Within HSE06, Sn on C's site in 3C-SiC (space group F-43m) (charge +3, 3 unpaired electrons) (remark: its small supercell probably lowers the symmetry; from a small supercell, whose images affect the defect strongly) is found to have an on-site spring constant k_min of tin in the most compliant direction of 17.6 eV/Å², a middle eigenvalue of the on-site force-constant matrix of Sn of 17.6 eV/Å² and a Sn self-force constant along the stiffest principal axis of 17.7 eV/Å².